DFT results

Calculations on orthorhombic VPtB(001) (Cmcm, orthorhombic) (t_film = 10.2 Å) with r2SCAN yield a DOS near EF (about ±0.2 eV) of 0.742 states/eV per atom.